## CaY2Se4 (space group No. 74)
DFT (r2SCAN) results
computed smallest direct gap: 1.475 eV

## (11-20)-oriented ordered InP0.75As0.25 surface (space group No. 160), 4.2 Å thick layer
hybrid DFT (HSE06) results
CBM depth below vacuum: 3.34 eV